DFT results

ZrRuAl (Cmcm) by optPBE-vdW → calculated band gap 0.00 eV
Ta4RhCo (P4/mcc), substitutional Al on the Co site, site fraction 1/4 by DFT (PBEsol) → density of states within about 0.4 eV of the Fermi level 0.875 states/eV per atom
MgHgTe2(100) (Pmn21), 11.5 Å slab by PET-MAD-S 1.6 (machine-learned potential) → surface energy 0.30 J/m2
SrCaAg2 (P4/mmm), Y substituting for Sr, 1 in 8 by DFT (PBEsol) → substitution energy -0.01 eV
Hf3ZrS7Se (P3m1) by DD-r2SCANH → calculated widest gap near the Fermi level 1.485 eV, calculated gap between filled and empty levels 1.485 eV
Sc2As(001) (P4/nmm), 22.3 Å slab by vdW-DF-cx → density of states within about 0.2 eV of the Fermi level 0.898 states/eV per atom
Y3Bi2S (P-3m1) by SevenNet-0 (machine-learned potential) → elastic constant C44 35.37 GPa, Poisson's ratio (Hill average) 0.359, longitudinal speed of sound in a polycrystal 3.541 km/s, transverse speed of sound in a polycrystal 1.663 km/s, elastic Debye temperature 183.9 K
Y2NiN2(110) (I4/mmm), 9.7 Å slab by r2SCAN meta-GGA → mean distance to the nearest neighbour 2.046 Å, distance between the film's outermost nuclei 7.186 Å, shortest distance between two atoms 1.882 Å